Formula	System	Method	Remark	Nuclear quadrupole coupling constant C_Q of ¹⁷O [MHz]	EFG asymmetry parameter η
a-InGaZnO4 cooled at a rate of 270 × 10¹² K/s	O atom (bonded to 2 In and 1 Ga; 3.29 Å from the defect) at an O vacancy (charge 0; the missing O was bonded to 2 Ga and 1 Zn; nearest metals Zn at 1.6 Å, Ga at 1.8 Å, Ga at 1.8 Å, Zn at 3.2 Å and In at 3.4 Å)	r²SCAN	such values missed their lab check; a learned potential made the glass	4.44	0.45